Computed values

Calculations on Pca2₁ ZrO$_2$ with 6.25% Si on the cation sites ((001) film, biaxial strain ε = -1%, one quasi-random cation arrangement in a Zr$_{30}$Si$_2$O$_{64}$ cell) with r²SCAN+rVV10 yield an average Bader charge per Si atom of 3.31 e, an average Bader charge per Zr atom of 2.69 e and an average Bader charge per O atom of -1.36 e.
With r²SCAN+rVV10, we obtain for Pca2₁ Hf$_{0.5}$Zr$_{0.5}$O$_2$ with 6.25% Si on the cation sites ((001) film, biaxial strain ε = -2%, one quasi-random cation arrangement in a Hf$_{15}$Zr$_{15}$Si$_2$O$_{64}$ cell) an average Bader charge per Si atom of 3.30 e, an average Bader charge per Hf atom of 2.73 e, an average Bader charge per Zr atom of 2.69 e and an average Bader charge per O atom of -1.37 e.
With r²SCAN+rVV10, we obtain for the tetragonal polymorph of HfO$_2$ (P42/nmc) with silicon replacing 6.25% of the host cations (epitaxially strained to the (001) plane of the polar phase at 0% biaxial strain, in its own lowest-energy orientation, single Hf$_{30}$Si$_2$O$_{64}$ SQS) (remark: the tetragonal cell is distorted, and is tetragonal only on average) an average Bader charge per Si atom of 3.31 e, an average Bader charge per Hf atom of 2.73 e and an average Bader charge per O atom of -1.38 e.